{"formula": "methylated a-SiO2 representing SiOCH, with surface densities of 2.8 nm⁻² for Si-CH3 and 1.4 nm⁻² for OH", "case": "reaction O-H* + Al(iBu)3 → O-Al(iBu)2* + isobutane (Al(iBu)3 = triisobutylaluminium), supercell area 1.45 nm², p_gas = 10 Pa", "xc": "transition-state theory on optB88-vdW//r²SCAN+rVV10", "remark": "not checked against measurements; one patch of a glass that a learned potential made; the slab may have a lower form", "Arrhenius activation energy for desorption of the gaseous product at 250 °C [eV]": 0.41, "decadic logarithm of the rate constant for release of the gaseous product from the surface in s⁻¹ at 250 °C": 11.5}